First-principles data

According to DFT-r2SCAN, Mn3Co3Ga2 (space group Pmmm) has a logarithmic volume derivative of the magnetic moment of 0.96 and an inverse volume compressibility of 103 GPa. According to r2SCAN+U, the strontium iron aluminum oxide Sr2FeAl3O8 (space group P2_1) has a logarithmic volume derivative of the magnetic moment of 0.02 and an inverse volume compressibility of 75.7 GPa. According to DFT-r2SCAN, the lanthanum nickel ruthenium phosphide La2Ni3RuP4 (space group P-4m2) has a logarithmic volume derivative of the magnetic moment of 2.03 and an inverse volume compressibility of 141 GPa. At the DFT-r2SCAN level, V4GaAl4 (space group I4/mmm) shows a logarithmic volume derivative of the magnetic moment of 2.37 and an inverse volume compressibility of 110 GPa. According to DFT-r2SCAN, CePtGa (space group Pnma) has a logarithmic volume derivative of the magnetic moment of 0.81 and an inverse volume compressibility of 99.3 GPa. At the DFT-r2SCAN level, Mn3Pd4Sn intermetallic (space group I4/mmm) shows a logarithmic volume derivative of the magnetic moment of 0.35 and an inverse volume compressibility of 137 GPa. At the DFT-r2SCAN level, MgTi3Zn4 intermetallic (space group Pmmm) shows a logarithmic volume derivative of the magnetic moment of 2.24 and an inverse volume compressibility of 102 GPa. According to DFT-r2SCAN, Cr2Fe intermetallic (space group Fmmm) has a logarithmic volume derivative of the magnetic moment of 1.57 and an inverse volume compressibility of 86.3 GPa. At the DFT-r2SCAN level, Cr4AsP3 (space group Pmm2) shows a logarithmic volume derivative of the magnetic moment of 0.86 and an inverse volume compressibility of 105 GPa. According to DFT-r2SCAN, Mn2PdAl3 intermetallic (space group P4/mmm) has a logarithmic volume derivative of the magnetic moment of 1.47 and an inverse volume compressibility of 102 GPa. According to DFT-r2SCAN, Ti5Zn (space group P-62m) has a logarithmic volume derivative of the magnetic moment of 24.6 and an inverse volume compressibility of 115 GPa. According to DFT-r2SCAN, Sc8Ga2Al (space group Immm) has a logarithmic volume derivative of the magnetic moment of 0.25 and an inverse volume compressibility of 67.3 GPa.